Computed values

According to r2SCAN on r2SCAN+rVV10 geometries, a surface Ge atom (bonded to 3 Ge, and to Mg of the adsorbate; 0.2 Å below the adsorbate-free surface's top heavy atom; one of 2 alike) beside the adsorbed product of the step MgCp2 → Mg(C5H5)* + C5H5* on bare Ge(100) slab with p(2×2) dimer buckling (surface coverage 0.78 nm⁻²) (remark: the product may have lower forms) has a Q_Bader of Ge (ground state) of -0.35 e, a Ge Bader charge (core-hole state, incl. hole charge) of -0.57 e and a range (max − min) of Ge 3d5/2 shifts over like atoms in the initial-state approximation of 0.06 eV.